DFT results

Within r2SCAN, F_i in a-In-Zn-O (In:Zn = 1:3) (site where it relaxes to a fluoride ion in charge state -1, F coordinated to two Zn atoms at 1.96 and 2.31 Å, E_F at the CBM, relative to ½F2) (remark: a learned potential made the glass; not checked against measurements; one site in one model) is found to have a defect formation energy, q = -1 of -2.45 eV.
A copper dopant on an aluminum site (Cu_Al) in α-Al2O3 (space group R-3c) (charge -1, spin 1/2, about C1 symmetry, nucleus: O with 4 Al at 1.84 to 2.01 Å, 4.18 Å from the atom with the most spin) was studied in HSE06, where its ¹⁷O principal hyperfine coupling constant (smallest in magnitude) equals -1.67 MHz, its oxygen-17 hyperfine interaction tensor eigenvalue with the middle absolute value equals -1.72 MHz, its oxygen-17 hyperfine interaction tensor eigenvalue farthest from zero equals -3.70 MHz and its core contribution to the ¹⁷O Fermi contact term equals 0.41 MHz.
the reaction Ta(N(CH3)2)4(NH2)* → Ta(HN(CH3)2)(N(CH3)2)3(NH)* on N-terminated ε-TaN(10-11) was studied in harmonic transition-state theory on r2SCAN+rVV10//rev-vdW-DF2 (remark: the same calculation in rev-vdW-DF2 missed its lab check on barriers), where its log10 of the forward rate coefficient in s⁻¹ at 200 °C equals 1.8, its log10 of the forward rate coefficient in s⁻¹ at 300 °C equals 3.6, its log10 of the forward rate coefficient in s⁻¹ at 400 °C equals 4.9 and its common logarithm of the rate constant of the back reaction in s⁻¹ at 300 °C equals 0.4.
Within scalar-relativistic PBE0, an isolated neutral Be–Xe atom pair (lowest electronic state found, head-on collision, vs. center-of-mass energy) (remark: not checked against measurements) is found to have a distance of closest approach at 1000 eV of 0.382 Å and a distance of closest approach at 3000 eV of 0.2367 Å.
Within LAK + Boltzmann transport with a constant relaxation time, LuPt2Si2 (space group I4/mmm) (r2SCAN lattice parameters and atomic positions) (remark: the same calculation in r2SCAN missed its lab check on Hall coefficients for a constant mean free path; a component's sign depends on the scattering that is assumed) is found to have an ordinary low-field Hall coefficient R_H for B ∥ a at 295 K (negative for electrons) of 1.63 ×10⁻¹⁰ m³/C, a low-field ordinary Hall coefficient R_H at 295 K for B ∥ c of -0.921 ×10⁻¹⁰ m³/C and an ordinary ⟨R_H⟩ (295 K, B → 0, orientation average) of 0.781 ×10⁻¹⁰ m³/C.
the Σ15 (5-12)[11-2] symmetric tilt grain boundary in diamond-cubic Si was studied in HSE06 (remark: from thin grains and few k-points, so it can be tenths of an eV off; may depend on the cell's size), where its calculated band gap equals 1.39 eV, its highest occupied state energy referenced to the bulk valence-band maximum equals -0.09 eV and its lowest unoccupied state relative to the bulk CB minimum equals 0.17 eV.
Cp adsorbed on W(110) was studied in rev-vdW-DF2 (remark: this method missed its lab check), where its formation energy relative to CH4(g) and H2(g) equals 3.51 eV.
Within PBEsol ΔSCF on r2SCAN+rVV10 geometries, a Ta atom (bonded to 5 Cl, and to O of the surface) of intact adsorbed TaCl5 on (2×2) phase of fcc-site O on Ir(111) at 1/4 ML coverage (areal coverage of 0.98 per square nanometer) (remark: its lab check passed, but had no case like this; its calibration, in a metal, may not carry over; at best metastable, as a reacted form is lower; a bond of the surface opens; less sure for a transition metal in a compound) is found to have a Ta 4f7/2 core-electron binding energy (CEBE) from E_F on a scale anchored to one measured line of 24.45 eV.